{"compound": "AgGa3As2Te2", "space_group": "P-4m2, No. 115", "method": "HSE", "calculated smallest direct gap [eV]": 0.76, "bandgap calculated with spin–orbit coupling (SOC) [eV]": 0.60}